DFT results

[transition-state theory on rev-vdW-DF2//r2SCAN+rVV10] amorphous SiO2 with 4.1 OH per nm², reaction O-[C8H11O2Si]* + HfCl4 → O-HfCl3* + [C8H11O2Si]Cl at a full inhibitor layer of trimethoxy(phenyl)silane (bound by SiPh(OMe)3 + H* → SiC8H11O2* + CH4O; 2.1 per nm²), less one molecule per cell,, 1.45 nm² cell, gas at 10 Pa (remark: not checked against measurements; one patch of a glass that a learned potential made; the reference layer relaxed to a lower form; the slab has a lower form; with estimated vibrations): log₁₀ of the net reaction rate per surface site (s⁻¹) at 150 °C, side reactions ignored = -13.8, log₁₀ of the net reaction rate per surface site (s⁻¹) at 250 °C, side reactions ignored = -11.0, log₁₀ of the net reaction rate per surface site (s⁻¹) at 350 °C, side reactions ignored = -9.3